Simulation summary

Compound	Symmetry	System	Theory	Remark	Result
Hf3NbTa4Ge4	Amm2	-	GGA-PBEsol	-	energy of formation -0.57 eV/atom
HfSn2S5Se	Cm	-4.5% uniaxial strain parallel to [001]	HSE06+D3(BJ)	-	theoretical band gap 1.41 eV
Zr2NiSb	Amm2	-	HSE	-	lowest optical phonon at the zone centre (negative if imaginary) 74.79 cm⁻¹
NbPt2S2Se4	P3m1	-	mBEEF	doubtful: it includes the strain energy of another functional's geometry	energy of formation -0.53 eV/atom